Crystal	Space group	System	experimental value	Method	Remark	Result
MgCd₃S₃Se	No. 47	-	-	DFT-r2SCAN	-	Mg–neighbour distance averaged over the 6 closest atoms 2.709 Å
HgZn₅S₅Se	No. 156	Te-on-S substitution (site 5 of 5), 1 in 20	-	rev-vdW-DF2	doubtful: it includes the strain energy of another functional's geometry	substitutional energy 1.40 eV
Cd₃Zn₅S₅Se₃	No. 1	neutral Se vacancy (next to 4 Zn), 32-atom cell, from the pure elements	-	DFT-PBEsol	-	E_f 3.72 eV
Ir₄Ni(1 0 0) slab	No. 87	11.9 Å film	-	DFT-PBEsol	-	workfunction 5.09 eV
La₂Cu₂O₅	No. 55	Ca-on-La substitution, 1 in 8	-	DFT-r2SCAN	-	substitutional energy 2.00 eV
NaCl-type gallium nitride	-	-	GaN (wurtzite, P63mc): band gap 3.42 eV	WC	-	computed VBM–CBM gap 0.49 eV
Li₄Sr₃Si₂N₆	No. 12	neutral Cu at an interstitial site, 45-atom cell	-	DFT-HSE06	-	computed widest gap in the density of states around EF 3.048 eV; computed energy separation between the highest filled and lowest empty states 0.000 eV
CuIn	No. 194	neutral B at an interstitial site, 24-atom cell	-	DFT-HSE06	doubtful	density of states within about 0.4 eV of the Fermi energy 0.278 states/eV per atom
Be₆Mn₈Si₆O₂₄SeS	No. 195	-	-	LAK	not the ground state	magnetic moment per atom 0.87 μB per atom
SrHgO₂	No. 166	Ag-on-Hg substitution, 1 in 7	-	DFT-PBEsol	-	substitutional energy 1.56 eV
C15 NbCo₂	No. 227	Sb-on-Nb substitution, 1 in 8	-	DFT-r2SCAN	-	a-axis lattice constant 6.687 Å; avg. dopant–NN distance (16 neighbors) 2.836 Å; lattice volume change on a per-atom basis 0.589 %
Cd₃ZnS₂Te₂(11-20) slab	No. 156	8.5 Å film	-	N12-SX	-	electron affinity 3.42 eV